{"formula": "hafnium dioxide", "sg": "Pca21", "case": "Si(Hf)-C(O) pair, charge -1, spin 1/2, on the O site with 4 Hf at a mean 2.18 Å, about C1 symmetry, nucleus: Si with 3 O at 1.68 to 1.74 Å and 1 C at 1.86 Å, part of the defect, 1.86 Å from the atom with the most spin", "xc": "PBEsol on HSE06 geometries", "remark": "this charge is never the stable one; the electron may be partly the host's own", "net unpaired spin inside the atomic Voronoi polyhedron [electrons]": 0.002}
{"formula": "4H-silicon carbide", "case": "F(i)-Sc(Si) pair, 4H polytype, charge +1, spin 1/2, on the quasi-cubic site of Si, about Cs symmetry, nucleus: Sc with 1 F at 1.88 Å, 4 C at 2.06 to 2.20 Å and 3 Si at 2.60 Å, part of the defect, 2.17 Å from the atom with the most spin", "xc": "DD-PBE0 on HSE06 geometries", "net unpaired spin inside the atomic Voronoi polyhedron [electrons]": 0.091}